DFT results

According to DD-PBE0 on HSE06 geometries, a gallium dopant on an aluminum site in α-aluminum(III) oxide in R-3c (charge +1, spin 1/2, about C1 symmetry, nucleus: Al with 6 O at 1.85 to 1.97 Å, 3.33 Å from the atom with the most spin) (remark: the isotropic part lacks core polarization) has an isotropic ²⁷Al hyperfine coupling a of -8.75 MHz and an axial ²⁷Al hyperfine coupling b (A∥ = a + 2b) of 0.59 MHz. According to HSE06, a hydrogen interstitial defect adjacent to a nitrogen self-interstitial in aluminium nitride (charge +1, spin 1/2, about C1 symmetry, nucleus: Al with 4 N at 1.84 to 1.93 Å, 2.73 Å from the atom with the most spin) (remark: the isotropic part lacks core polarization) has an isotropic ²⁷Al hyperfine coupling a of 34.4 MHz and an axial ²⁷Al hyperfine coupling b (A∥ = a + 2b) of 5.83 MHz.